HSE06 on r2SCAN geometries predicts that an In atom (bonded to 5 O at 2.05 to 2.24 Å) in amorphous InGaZnO4 of low density (5.24 g/cm³) (defect-free, quenched sample 8) (remark: such values missed their lab check, which had only other elements; a learned potential made the glass) has a quadrupole coupling C_Q of ¹¹⁵In of 150 MHz.